Crystal	Space group	Case	Method	Remark	Energy of formation [eV]
Ga₂AlAs₃	P1, triclinic	V_Ga (q = 0) (site 4 of 4), 24-atom supercell, referenced to the pure elements	DFT-r2SCAN	doubtful: it includes the strain energy of another functional's geometry	3.89
MgZnO2	P3m1	neutral Mg vacancy (site 1 of 3), 36-atom cell, from the pure elements	DFT-PBEsol	-	8.65
ScZnAlO₄	R3m, rhombohedral	V_Zn (q = 0), 28-atom supercell, referenced to the pure elements	DFT-r2SCAN	doubtful: it includes the strain energy of another functional's geometry	6.41
In₂ScGaO₆	R3, rhombohedral	V_Sc (q = 0), 40-atom supercell, referenced to the pure elements	MACE-MPA-0 (machine-learned potential)	-	11.78
Hf₂ZrTiSi₄	Pm, monoclinic	V_Hf (q = 0) (site 1 of 2), 32-atom supercell, referenced to the pure elements	DFT-PBE	doubtful: it includes the strain energy of another functional's geometry	3.58
Ge₇Si	C2/m, monoclinic	V_Ge (q = 0) (site 4 of 5), 32-site supercell, μ_Ge at the Ge-rich limit	DFT-PBEsol	-	2.55
aluminium telluride	R3, rhombohedral	V_Te (q = 0) (site 1 of 4), 30-site supercell, μ_Al at the Al-rich limit	rev-vdW-DF2	-	0.66
Na2Sb4O11	R-3c	neutral Na vacancy, 34-atom cell, from the pure elements	DFT-PBEsol	-	5.20
GeSe2	I-42d	neutral Ge vacancy, 24-atom cell, Se-rich	vdW-DF-cx	doubtful: it includes the strain energy of another functional's geometry	2.03
SnGe	F4̄3m, cubic	Fᵢ (q = 0), 32-site supercell, μ_Sn at the Sn-rich limit	DFT-PBE	-	-1.97
InGaAl₂O₆	R3, rhombohedral	Al_In (q = 0), 40-atom supercell, referenced to the pure elements	r2SCAN+rVV10	doubtful: it includes the strain energy of another functional's geometry	-3.28
InGaNAs	P3m1	neutral O interstitial, 36-atom cell, from the pure elements	DFT-PBE	-	-0.55
3R-copper(I) aluminate	-	Cu_Al (q = 0), +0.8% biaxial (0001) strain, 28-atom supercell, elemental reference states	MACE-MPA-0 (machine-learned potential)	-	6.40
tetragonal strontium titanium oxide	-	V_Ti (q = 0), 30-atom supercell, referenced to the pure elements	PET-OMat-S+D3(BJ) (machine-learned potential)	-	14.90
Ga₂InP₂As	Cm, monoclinic	V_P (q = 0), 30-atom supercell, referenced to the pure elements	DFT-PBEsol	-	3.00
Mg₃CdZn₂O₆	Cm, monoclinic	Mg_Zn (q = 0) (site 2 of 2), 36-atom supercell, referenced to the pure elements	DFT-PBE	-	-2.43